DFT results

AlIn3Cu4Se8 (space group P1), Hg at the In position (site 1 of 3), sublattice concentration 1/6 by r2SCAN -> unit cell dimension a 5.750 angstrom, b lattice parameter 7.034 angstrom, lattice parameter c 10.77 angstrom, ⟨d⟩ from the doped site to its 4 NNs 2.663 angstrom, relative change in mean atomic volume -0.049 %
Cs2RhF4Cl2 (space group I4/mmm), (100) surface, 10.4 Å film by PBEsol -> maximum atom-resolved spin moment 0.626 Bohr magnetons
Sn2InPd2RhY3 (010) (space group Amm2), 6.6 Å thick layer by HSE06 (remark: doubtful) -> mean density of states in a window of roughly ±0.2 eV centred on EF 0.333 states/eV per atom
Al2Ga3Sc3N8 (space group Cmm2), neutral missing Ga atom (site 2 of 2), 32 atoms per supercell by SOGGA (remark: doubtful: the moment doesn't fit the electron count, so bands are partly filled on this k-mesh) -> net spin magnetization integrated over the cell 1.992 Bohr magnetons, maximum atom-resolved spin moment 0.520 Bohr magnetons
GaIn2As2Sb (100) (space group I-4m2), 10.7 Å thick layer by HSEsol -> calculated band gap 0.93 eV
Ni4Co3Fe3 (space group P3m1), Zn at the Co position (next to 6 Co, 3 Fe and 3 Ni), with 11.1% zinc by r2SCAN -> mean density of states in a window of roughly ±0.4 eV centred on EF 0.780 states/eV per atom, spin polarization around the Fermi energy -63.77 %, net spin magnetization integrated over the cell 46.85 Bohr magnetons, maximum atom-resolved spin moment 2.857 Bohr magnetons
CoCuMn2Se4 (space group P-42m) by rSCAN -> net magnetization 1.25 μ_B/atom
Ni2PtPdFe3 (space group P-1) by PBEsol -> mass density 11.38 g/cm^3, average nearest-neighbor distance 2.523 angstrom, unit cell dimension a 4.506 angstrom, b lattice parameter 6.765 angstrom, lattice parameter c 6.854 angstrom, mean nearest-neighbour (NN) distance of platinum for a coordination number of 12 2.593 angstrom
CoIrCaSi2 (space group I-4m2), neutral O interstitial defect, vs. pure elements, 25 atoms/cell by LDA (remark: doubtful: it includes the strain energy of another functional's geometry) -> defect formation enthalpy ΔHf -2.52 eV
ordered GaP0.6As0.4 (space group Imm2) by BLYP -> hole conductivity effective mass (directional harmonic mean) 0.157 m₀
FeCo3Al2 (space group P4/mmm), Ir substituting for Co (8-fold site), 1 in 12 by MGGAC -> mean density of states in a window of roughly ±0.4 eV centred on EF 0.239 states/eV per atom, spin polarization around the Fermi energy 26.63 %, net spin magnetization integrated over the cell 21.39 Bohr magnetons, maximum atom-resolved spin moment 3.041 Bohr magnetons
AlGa2Te3 (space group C2/m), neutral missing Te atom (next to 3 Ga), 36 atoms per supercell by r2SCAN+D3(BJ) -> mean outward displacement of first-shell atoms from the defect site -0.209 angstrom, greatest distance moved by any host atom 0.708 angstrom